HSE run on orthorhombic Al3BP3As (Pmm2) finished: atomic volume = 18.7 Å^3/atom
SevenNet-0 (machine-learned potential) run on hexagonal Cu6GaGe (P-6m2) finished: bulk modulus = 113 GPa
r²SCAN run on orthorhombic YZn2GaAl (Imm2) finished: electron-phonon interaction constant lambda = 0.205, mean free path of electrons at room temperature = 19.08 nm
AM05 run on T′-phase La2CuO4, (110)-plane biaxial strain: +3% finished: near-Fermi-level density of states (DOS, window half-width ≈ 0.2 eV) = 0.137 states/eV per atom